Simulation summary

PBEsol run on Au2HgSiSe4 [Pmn21] finished: me* = 0.22 m_0
rVV10 run on C14H8Fe2N6O4S4 [P-1], at 2 GPa (remark: doubtful) finished: me* = 5.87 m_0
r2SCAN run on RhBa₃C₃N₃ [P6₃/m, hexagonal], [11-20] axis strained uniaxially by +0.8% finished: me* = 0.72 m_0
SOGGA11 run on BiLaO₄ [C2/c, monoclinic] finished: me* = 0.57 m_0
HSE06 run on Al₃Ga₄As₇ [R3, rhombohedral], at 4 GPa finished: me* = 0.33 m_0
PBEsol run on Pb₄SeSTe₂ [I-4, tetragonal] finished: me* = 0.46 m_0
mBJ run on Ba2YAgO4 [P4/mmm] finished: me* = 1.29 m_0
r2SCAN+D3(BJ) run on C₄H₈N₂O₂Se [P-1, triclinic], (010) biaxial strain, ε = -0.5% (remark: doubtful) finished: me* = 4.06 m_0
r2SCAN run on MoMg₂O₅ [Cmcm, orthorhombic], at 15 GPa finished: me* = 1.25 m_0
EV93 run on BiMn₂Na₃O₆ [C2, monoclinic] finished: me* = 1.95 m_0
MS2 run on CSe₂ [Pa-3, cubic] finished: me* = 1.83 m_0
HSE06 run on PtF₄ [I4₁md, tetragonal] (remark: doubtful: the cell's symmetry or starting geometry may have kept it from a lower structure) finished: me* = 6.85 m_0
PBEsol run on AlGa₂In₃P₆ [Pm, monoclinic], at 6 GPa finished: me* = 0.34 m_0
rev-vdW-DF2 run on MnPtO4 [C2/m] (remark: doubtful) finished: me* = 1.70 m_0
r2SCAN+D3(BJ) run on C4Se6 [P21/c], at 2 GPa (remark: doubtful) finished: me* = 1.23 m_0
vdW-DF3-opt1 run on fcc Ar [Fm-3m], at 4.5 GPa finished: me* = 0.46 m_0; vs lab value: Ar (solid, Fm-3m) at ambient pressure: electron mass 0.45 m_e (from Wannier series of methyl iodide impurity, impurity absorption spectra)
SCC-DFTB+LJ (tight binding) run on C₃₄H₁₆ [P2₁/c, monoclinic], (001) biaxial strain, ε = -2.25% finished: me* = 6.25 m_0
HSE06 run on PbTiSr₂O₆ [R3, rhombohedral], lattice parameters set to Sr₂ZrPbO₆ values finished: me* = 0.48 m_0
HSE06 run on TiCdN₂ [P3m1, trigonal] finished: me* = 0.32 m_0
HSE06 run on Hg₂Zn₆S₆TeSe [Imm2, orthorhombic], (001) biaxial strain, ε = +1.6% finished: me* = 0.15 m_0
TASK run on hexagonal ZnTe [P6₃mc, hexagonal], +3% biaxial (11-20) strain at constant perpendicular cell length finished: me* = 0.14 m_0; vs lab value: unstrained ZnTe (F-43m): electron mass 0.124 m_e (conduction band edge)
HSE06 run on β-tridymite SiO₂ [P6₃/mmc, hexagonal], shear strain of +2.4% between the [1-100] and [0001] directions finished: me* = 0.60 m_0; vs lab value: SiO2 (amorphous): electron mass 0.5 m_e (film, tunnelling effective mass, thermally grown thin oxide, Fowler-Nordheim tunnelling)
r2SCAN run on Rb2LiAsF6 [Fm-3m], -1.2% uniaxial strain along [001] (remark: doubtful) finished: me* = 1.47 m_0
r2SCAN run on TlHgN₃O₆ [R3, rhombohedral] finished: me* = 0.54 m_0